{"formula": "intermetallic Co4IrGa5", "sg": "P4/mmm", "xc": "r2SCAN", "interband ε_2 at 0.5 eV": 39, "interband ε_2 at 0.75 eV": 25, "interband ε_2 at 1 eV": 21, "interband ε_2 at 1.25 eV": 19, "interband ε_2 at 1.5 eV": 18, "interband ε_2 at 2 eV": 16}